Calculations on NaLiSbCl6 in P-31c with r²SCAN+rVV10 shifted to the HSE06 gap yield a n_⊥c (λ = 589 nm) of 2.01 and a c-axis refractive index at 589 nm of 1.97.
Calculations on rhombohedral Cs2LiMo3F12 in R-3m, #166 with r²SCAN+U shifted to the HSE06 gap yield a n_⊥c (λ = 589 nm) of 1.56 and a c-axis refractive index at 589 nm of 1.60.
Calculations on Han purple (BaCuSi2O6) in I4/mmm, #139 with r²SCAN shifted to the HSE06 gap yield a n_⊥c (λ = 589 nm) of 1.70 and a c-axis refractive index at 589 nm of 1.66.
Calculations on monoclinic C6H13O3P in P2_1/m, #11 with r²SCAN+rVV10 shifted to the HSE06 gap yield a refractive index (589 nm, 23° from c) of 1.58, a refractive index for 589 nm light polarised at an angle of 37° to the a-axis of 1.60 and a refractive index n_b at 589 nm of 1.60.
With r²SCAN+rVV10 shifted to the HSE06 gap, we obtain for KSb2 in C2/m a refractive index (589 nm, 22° from c) of 3.20, a refractive index for 589 nm light polarised at an angle of 17° to the a-axis of 4.76 and a refractive index n_b at 589 nm of 5.01.
Calculations on orthorhombic KAgUSe3 in Cmcm, #63 with r²SCAN+rVV10 shifted to the HSE06 gap yield a n (E ∥ a, λ = 589 nm) of 2.86, a refractive index n_b at 589 nm of 2.41 and a c-axis refractive index at 589 nm of 2.75.
Calculations on triclinic KNaNp2Br8 in P-1, #2 with r²SCAN+rVV10 shifted to the HSE06 gap yield a refractive index for 589 nm light polarised at an angle of 34° to the a-axis of 1.76, a n (λ = 589 nm, E at 43° to b) of 1.83 and a refractive index (589 nm, 23° from c) of 1.89.
Calculations on Zn3PI3 in Pm with r²SCAN+rVV10 shifted to the HSE06 gap yield a refractive index n_b at 589 nm of 2.46, a refractive index for 589 nm light polarised at an angle of 42° to the a-axis of 2.47 and a refractive index (589 nm, 42° from c) of 2.49.
Calculations on Na2H2P2O7·6H2O in C2/c with r²SCAN+rVV10 shifted to the HSE06 gap yield a c-axis refractive index at 589 nm of 1.48, a refractive index n_b at 589 nm of 1.49 and a refractive index n at 589 nm for polarisation normal to (100) of 1.50. In the lab, Na2H2P2O7(H2O)6 (monoclinic) shows a refractive index of 1.4645 (single listed value).
With r²SCAN shifted to the HSE06 gap, we obtain for hexagonal KNbS2 in P6_3/mmc, #194 a n_⊥c (λ = 589 nm) of 4.50 and a c-axis refractive index at 589 nm of 3.14.
Calculations on orthorhombic SrMgSnSe4 in Fdd2, #43 with r²SCAN+rVV10 shifted to the HSE06 gap yield a n (E ∥ a, λ = 589 nm) of 2.52, a refractive index n_b at 589 nm of 2.50 and a c-axis refractive index at 589 nm of 2.75.
Calculations on monoclinic CsKCl6 in P2/m, #10 with r²SCAN+rVV10 shifted to the HSE06 gap yield a refractive index (589 nm, 47° from c) of 1.62, a n (λ = 589 nm, E at 38° to b) of 1.62 and a refractive index for 589 nm light polarised at an angle of 43° to the a-axis of 2.74.
Calculations on Na2Cu2Zr3S8 in C2/m with r²SCAN shifted to the HSE06 gap yield a refractive index for 589 nm light polarised at an angle of 11° to the a-axis of 2.80, a refractive index n_b at 589 nm of 3.10 and a refractive index (589 nm, 32° from c) of 3.36.
Calculations on monoclinic RbYFeBr6 in C2, #5 with r²SCAN+U+rVV10 shifted to the HSE06 gap yield a refractive index (589 nm, 15° from c) of 1.80, a refractive index n_b at 589 nm of 1.83 and a refractive index for 589 nm light polarised at an angle of 16° to the a-axis of 1.83.
With r²SCAN+U shifted to the HSE06 gap, we obtain for monoclinic CsCeCu2Cl8 in C2/m, #12 a refractive index for 589 nm light polarised at an angle of 19° to the a-axis of 1.70, a refractive index (589 nm, 33° from c) of 1.83 and a n (λ = 589 nm, E at 30° to b) of 2.65.
Calculations on tetragonal MgGa2Te4 in I-4, #82 with r²SCAN+rVV10 shifted to the HSE06 gap yield a n_⊥c (λ = 589 nm) of 3.18 and a c-axis refractive index at 589 nm of 3.23.